Computed values

Calculations on Cu4Ag2GaSn [Amm2] (+2% biaxial strain in the (010) plane) with WC yield an average DOS within approximately ±0.2 eV of the Fermi level of 0.271 states/eV per atom.
With r²SCAN, we obtain for Ag₄PdCuSn₂ [Pm] an average DOS within approximately ±0.2 eV of the Fermi level of 0.290 states/eV per atom.